{"formula": "clean Cu(111)", "case": "reaction [C4H3S]* + Ru(tmm)(CO)3 → [C4H3S]Ru(tmm)(CO)2* + CO (Ru(tmm)(CO)3 = tricarbonyl(trimethylenemethane)ruthenium) at a full inhibitor layer of thiophene (bound by thiophene → C4H3S* + ½ H2; 4.7 per nm²), less one molecule per cell,, 1.48 nm² supercell", "xc": "r2SCAN+rVV10", "remark": "an unconfirmed saddle", "transition-state Bader charge of the reacting S atom [e]": 0.15, "transition-state Bader charge of the reacting Ru atom [e]": 0.83, "transition-state Bader charge of the reacting C atom [e]": 1.12}
{"formula": "bare W(110)", "case": "reaction C2H5S* + H2 → EtSH + H* at a full inhibitor layer of ethanethiol (bound by EtSH → C2H5S* + ½ H2; 6.1 per nm²), 1.48 nm² cell", "xc": "r2SCAN+rVV10", "remark": "an unconfirmed saddle; the saddle covers only an earlier part of the step", "transition-state Bader charge of the reacting S atom [e]": -0.58}
{"formula": "bare TiN(100)", "case": "reaction [C6H5S]* + Mo(CO)6 → [C6H5S]Mo(CO)5* + CO at a full inhibitor layer of benzenethiol (bound by PhSH → C6H5S* + ½ H2; 2.8 per nm²), 1.78 nm² cell", "xc": "r2SCAN+rVV10", "remark": "an unconfirmed saddle", "transition-state Bader charge of the reacting S atom [e]": -0.40, "transition-state Bader charge of the reacting Mo atom [e]": 1.47, "transition-state Bader charge of the reacting C atom [e]": 1.10}
{"formula": "clean Mo(110)", "case": "reaction [C6H13S]* + MoO2Cl2 → Cl* + [C6H13S]MoO2Cl* at a full inhibitor layer of hexanethiol (bound by HexSH → C6H13S* + ½ H2; 5.9 per nm²), less one molecule per cell,, 1.54 nm² supercell", "xc": "r2SCAN+rVV10", "remark": "the reference layer relaxed to a lower form", "transition-state Bader charge of the reacting S atom [e]": -0.63, "transition-state Bader charge of the reacting Cl atom [e]": -0.64}